Simulation summary

With rev-vdW-DF2, we obtain for S (P4/n) a ΔEf of 0.02 eV/atom. In experiments on S (monoclinic, P21/c), the formation enthalpy is 0.3 kJ/mol (298 K).

With r²SCAN+U, we obtain for As₂O₄V (P4₂/mbc) a ΔEf of -1.64 eV/atom.

With r²SCAN+rVV10, we obtain for Al₂Ge₂SeTe (R3m) a ΔEf of -0.44 eV/atom.

With r2SCAN, we obtain for CuF₂MgO (P1) a ΔEf of -2.56 eV/atom.

Calculations on BaGe₂Y (P2₁/m) with r2SCAN yield a ΔEf of -0.76 eV/atom.

With r2SCAN, we obtain for C₂CrSc (P6₃/mmc) a ΔEf of -0.39 eV/atom.

With r²SCANh, we obtain for Bi₂CsCuS₄ (Cmc2₁) a ΔEf of -0.66 eV/atom.

With r2SCAN, we obtain for GdN₄NbSi (Fddd) a ΔEf of -1.25 eV/atom.